Calculations on Lu2W2O9 (Cmce) with r2SCANh yield a total magnetic moment per atom of 0.0 μB per atom.
Calculations on Lu2CrSbO7 (P4122) with r2SCAN+U yield a G of 112 GPa and an elastic modulus (E) of 281 GPa.
Calculations on Ni2RhIr2 (C2/m) with r²SCAN yield a width of the photon-energy range with indefinite permittivity of 0.00 eV, a metric chroma (C*) of 3, a lightness in CIE L*a*b* colour space of 90, a redness (a*) of -1, a b* value of 2 and a minimum plasma frequency over polarization directions of 3.50 eV.
With r2SCAN+rVV10, we obtain for In3GaS4 (P21/m) an E_f of -0.7 eV per atom.
With r2SCAN+rVV10, we obtain for the (100) facet of LiBiSe2 (P41212) a specific surface energy of 0.3 J m-2.
With r²SCAN, we obtain for ZnBe4Te5 (I-4) a high-frequency dielectric constant ε_∞ (r2SCAN) of 7.08.
With r²SCAN, we obtain for Sc5HfIr12Al6 (P-3m1) a total magnetic moment per atom of 0.0 μB per atom.
Calculations on the (110) facet of NbOsSb (F-43m) with r²SCAN yield a specific surface energy of 2.1 J m-2.